DFT results

compound	symmetry	system	functional	remark	result
Zn₃SnSeTe₃	P4/mmm, #123	-	OFR2	-	calculated energy gap 0.00 eV
trigonal Se	P3121	+2% uniaxial strain along [0001]	r2SCAN+rVV10	-	E_strain 2.028 meV/atom; axial stress under uniaxial loading (tensile positive) 1.239 GPa
ZrIr₂Li	P4/mmm, #123	at the lattice parameters of ZrIr₂Zn	LAK	doubtful	mean Fermi velocity ⟨vF⟩ 4.332 10⁵ m/s
Ca₃HgZn₂Te₆	P3m1, #156	-	DFT-r2SCAN	-	heat of formation -0.96 eV per atom
HgZn5Se6	P3m1	-	PET-MAD-S 1.6+D3(BJ) (machine-learned potential)	-	volume per atom 23.4 Å^3/atom
GaAl₃As₄	P4̄3m, #215	-3% isotropic strain within the (001) plane	GFN1-xTB (tight binding)	-	E_strain 11.07 meV/atom; average in-plane stress (σxx + σyy)/2 (tensile > 0) -2.796 GPa
Ru3Ga	Fm-3m	-	SevenNet-l3i5 (machine-learned potential)	-	minimum optical phonon frequency ω_min at the Γ point (imaginary modes negative) -97.02 cm-1
Zr₃Ru	Immm, #71	-	PET-OMat-S (machine-learned potential)	-	volume per atom 20.2 Å^3/atom